DFT results

At the r²SCAN level, calcium- and silicon-codoped wurtzite GaN, with 8.33% and 8.33% of cation sites occupied, respectively (relaxed lattice parameters and positions (zero stress), one Ga40Ca4Si4N48 SQS, no configurational averaging) (remark: not checked against measurements) shows a longitudinal sound velocity v33^D of 7.88 km/s.

According to a collision-limit estimate on PBE0-D3(BJ), the gas-phase reaction Ge(iBu)Cl3 → GeCl3 + iBu (remark: not checked against measurements) has a log10 of an upper bound on the high-pressure rate constant in s⁻¹ at 200 °C of -14.1, a log10 of an upper bound on the high-pressure rate constant in s⁻¹ at 300 °C of -8.1 and a log10 of an upper bound on the high-pressure rate constant in s⁻¹ at 400 °C of -3.9.

According to RPA+rSE@PBEsol//r²SCAN+rVV10, TMA on Si(111) terminated by one F per top-layer Si atom (undissociated, 0.87 molecules/nm²) (remark: not checked against measurements; an idealized termination; counts from the monomer, though the vapour can be largely dimers) has a binding energy to the surface (negative if bound) of -0.37 eV.

According to ωB97M-V//ωB97X-D3(BJ), the reactant complex of the gas-phase abstraction Ni(tmeda)Cl2 + OH → Ni(CH3N(CH3)CH2CHN(CH3)CH3)Cl2 + H2O (doublet; tmeda: tetramethylethylenediamine) (remark: not checked against measurements; spin-contaminated) has an enthalpy relative to the separated reactants at 298 K of -94.2 kJ mol⁻¹.

According to r²SCAN, an excess Ag atom in non-crystalline Ta4N (atom relaxed after insertion at the largest voids, unweighted mean over sites) (remark: a learned potential made the glass) has a q_Bader(Ag) at the lowest-barrier saddle point of -0.88 e, a Bader atomic volume of Ag at the saddle point of the lowest-barrier jump of 19.8 Å3, an Ag magnetic moment at the saddle point of the easiest hop of 0.0 μB and a shortest interatomic distance to Ag at the saddle point of the minimum-barrier jump of 2.57 Å.

According to GGA-PBEsol, anatase TiO2 co-doped with 2 Ga and 1 W on Ti sites per 8 formula units (stress-free Cm structure, most stable atomic arrangement found) (remark: not checked against measurements) has a wavenumber of the lowest-lying optic mode at the Brillouin-zone centre (24-atom cell, no LO–TO splitting) of 59 1/cm and a highest Γ-point optical phonon frequency (24-atom cell, without LO-TO splitting) of 875 1/cm.

At the RPBE//rev-vdW-DF2 level, an adlayer of RuCp on Ru/Si-terminated CsCl-type RuSi(110) (0.97 nm² cell) (remark: not checked against measurements; lies above a mixture of thinner and denser layers in rev-vdW-DF2) shows an E_f per adsorbate at 2.1 nm⁻² (average, referenced to Ru(s), CH4(g) and H2(g)) of 6.68 eV.

According to PBE0-D3(BJ)/SMD//B3LYP-D4, the aqueous reaction HF + Si(OH)3(SiH2OH) → SiH3(OH) + SiF(OH)3 (undissociated molecules at 1 mol/L in pure water, no explicit solvent) (remark: checked against only a few measurements; the continuum hydrates HF too weakly) has a G(products) − G(reactants) at 25 °C of -152.3 kJ mol⁻¹.

According to rev-vdW-DF2, the reaction Rh(CH2CHCHCH2)(Cp)* → Rh(CH2CHCHCH2)* + (Cp)* on Rh(111) (remark: this method puts whole depositions too far uphill) has a reaction energy E_rxn, non-interacting separate adsorbates of -0.59 eV.

At the PBEsol on r²SCAN+rVV10 geometries level, a free-standing (001) film of 6 cation layers cut from polar orthorhombic (Pca21) Hf0.5Zr0.5O2 (polar axis c, Hf and Zr in alternate planes, with 1 × (O²⁻ added on the positive face and O²⁻ taken off on the negative face) per 26 Å² cell, faces named by its polarization as cut) (remark: not checked against measurements) shows a bulk energy difference ΔE, parent phase minus monoclinic (P21/c) phase of 55.8 meV per cation.

According to r²SCAN, a Ga atom (bonded to 4 O; 2.35 Å from the defect) at interstitial H (charge -1; as a hydroxyl; nearest metals Ga at 2.3 Å, In at 2.6 Å, Ga at 2.7 Å, In at 3.0 Å and Ga at 3.5 Å) in In-Ga-O in the amorphous phase (In:Ga at. ratio 2:1) (remark: such values missed their lab check; a learned potential made the glass; it may ionize in a larger cell; metals trap two of the electrons, and in HSE06 such forms are almost never as stable as charge +1; includes a lasting rearrangement of the glass; the sign means little, as η is near 1) has a ⁷¹Ga NMR quadrupolar coupling parameter C_Q of -14.1 MHz and an electric field gradient asymmetry parameter of 0.95.

At the r²SCAN level, a hydrogen–hydrogen defect pair (H_i–H_i) in 2H-aluminum nitride (lowest formation energy configuration for each q) (remark: not checked against measurements) shows a V_rel (q = 0) of 4.7 Å3, a formation energy sensitivity to equibiaxial tensile strain in the (001) plane for the defect with charge 0, ∂E_form/∂ε of -83 meV/% and a dE_f/dε (uniaxial stress ∥ [100], tensile ε > 0, q = 0) of -30 meV/%.

At the r²SCAN+rVV10//rev-vdW-DF2 level, the elementary step C2H6* → C2H5* + H* on β-Mo2N(001) (Mo/N termination) (remark: the same calculation in rev-vdW-DF2 missed its lab check) shows an ETS − EIS, with the adsorbed reactant as initial state of 0.71 eV and an apparent activation energy relative to the gas-phase reactant of 0.28 eV.

According to ωB97M-V without VV10//ωB97X-D3(BJ), gaseous Si(NMe2)3(OiPr) (name: tris(dimethylamino)(isopropoxy)silane) (remark: not checked against measurements) has an average static electronic dipole polarizability of 24.5 Å3.

At the ωB97M-V/SMD//B3LYP-D4 level, the second activated complex formed as water breaks the Si–O bond of Si(OH)3-OSiF3 (a cluster mimicking SiO2) with the help of H3PO4 in an aqueous medium (3 further explicit waters, etchant at 1 mol/L, associative path; at this point: H transfer) shows a Wiberg bond index of the Si–O bond to the leaving group of 0.50, a partial charge on the central Si from IAO population analysis of 1.88 e and an IAO-derived partial atomic charge on the O being displaced of -1.03 e.

According to rev-vdW-DF2, solid Al2(C7H17N2)2H4 (C7H17N2 has SMILES CN(C)CC(C)(C)C[NH-]) (hypothetical molecular crystal, P21/c, primitive cell containing 2 f.u., structure prototype: the Ga analog) has a density ρ of 1.079 g/cm³ and a unique-axis cell parameter of 6.078 Å.

According to HSE06 on r²SCAN geometries, an In atom (neighbours O at 2.03, 2.13, 2.22, 2.23, 2.28 and 2.31 Å; nearest metal Zn at 3.14 Å; 4.95 Å from the defect) at an O vacancy holding one H (charge 0; as H on metal; the missing O was bonded to 3 In and 1 Zn; nearest metals Zn at 1.9 Å, In at 2.2 Å, In at 2.8 Å, In at 3.4 Å and Zn at 3.8 Å) in amorphous multicomponent oxide with In, Ga and Zn cations in a mole ratio of 1:1:2 (remark: a learned potential made the glass; this form is never the stable one in HSE06) has an integrated s spin density within the atom's PAW sphere of 0.002 electrons, an on-site p spin magnetisation within the PAW radius of 0.001 electrons and a d component of the site-projected spin magnetisation (PAW sphere) of 0.000 electrons.

According to PBEsol + a Boltzmann size-effect model, L12 NbZn3 (orientation-averaged, single crystal, diffuse surface scattering (p = 0)) (remark: not checked against measurements; its bulk resistivity comes from a calculation that missed its lab check) has a 295 K resistivity of a square nanowire, 5 nm × 5 nm cross-section of 39.3 micro-ohm cm, a 295 K resistivity of a square nanowire, 10 nm × 10 nm cross-section of 24.8 micro-ohm cm, a 295 K resistivity of a square nanowire, 20 nm × 20 nm cross-section of 17.5 micro-ohm cm and a 295 K resistivity of a square nanowire, 50 nm × 50 nm cross-section of 13.2 micro-ohm cm.

According to r²SCAN ΔSCF on r²SCAN+rVV10 geometries, an O atom (bonded to Mo, and to Ti of the surface) of intact adsorbed MoO2Cl2 on clean anatase TiO2(101) (surface coverage 0.86 nm⁻²) (remark: its lab check passed, but had no case like this; partly dissociated, with a bond stretched by over 18%) has a BE(O 1s) relative to E_vac of the surface prior to adsorption (single-line experimental calibration) of 536.30 eV, an O 1s core-level shift with respect to the substrate line of 0.72 eV, an initial-state contribution to the O 1s core-level shift relative to the substrate peak of 0.56 eV and a ΔBE_final(O 1s) vs. substrate peak of 0.16 eV.

According to transition-state theory on r²SCAN+rVV10, the reaction P-O + HF → P-F + H-O of one molecule with one P-O bond in borophosphosilicate glass with a 3:2:14 molar ratio of boron to phosphorus to silicon (model composition Si28B6P4O75) (for cleavage of an individual 1.56 Å P–O bond chosen for a low-lying transition state, target P bearing 4 O, departing O shared by 1 P and 1 Si, bridging angle 147°) (remark: not checked against measurements; the glass is a bond-switching model; other bonds change too; the highest of 3 saddles; the H passes by way of another atom; a higher saddle may lie on the way; no tunnelling or back reaction) has a log10 of the attempt frequency in s⁻¹ at 900 °C, including the zero-point energy factor of 12.5.

According to DD-RSH-CAM, As on O's site in cubic Y2O3 (space group Ia-3) (remark: a further charge may be stable; this method missed its lab check) has a max. stable charge state q of 5 e and a lower end of the stable charge-state range of -1 e.

At the transition-state theory with Eckart tunneling on PBE0-D3(BJ)//ωB97X-D3(BJ) level, the protonolysis reaction ScBr3(g) + HCOOH(g) → Sc(HCOO)Br2(g) + HBr(g) (remark: the same calculation in ωB97M-V missed its lab check on rates; in ωB97M-V at 300 °C it's limited by collisions, so only an upper bound; overstated, as the saddle lies below the reactants) shows a log10 of the high-pressure-limit rate constant (cm³ molecule⁻¹ s⁻¹) at 100 °C of -9.5, a log10 of the high-pressure-limit rate constant (cm³ molecule⁻¹ s⁻¹) at 200 °C of -9.4, a log10 of the high-pressure-limit rate constant (cm³ molecule⁻¹ s⁻¹) at 300 °C of -9.5 and a log10 of the high-pressure-limit rate constant (cm³ molecule⁻¹ s⁻¹) at 400 °C of -9.7.

At the harmonic transition-state theory on r²SCAN+rVV10//rev-vdW-DF2 level, the reaction Ru(PhEt)(chd)* → Ru(cyclo[C(CHCH3)CHCHCHCHCH])(chd)* + H* on Ru(0001) precovered with 10.1 H per nm² (1.59 nm² cell, PhEt: ethylbenzene, chd: 1,3-cyclohexadiene) (remark: the same calculation in rev-vdW-DF2 missed its lab check on clean surfaces' barriers; the search may have missed a lower arrangement of the layer; any barrier to entering the layer is left out; may be too fast, as any rise to the separated fragments isn't counted) shows a log₁₀ of the reaction probability per gas-surface collision at 300 °C, without blocking by the layer of 0.0.

According to GGA-PBEsol, yttrium-doped wurtzite GaN (41.7% of cation sites) (fully relaxed, single Ga28Y20N48 SQS, single domain) (remark: not checked against measurements) has a piezoelectric coefficient e33 of 2.07 C/m², a piezoelectric coefficient e31 of -0.64 C/m², a piezoelectric coefficient e15 of -0.35 C/m² and an e31,f of -1.99 C/m².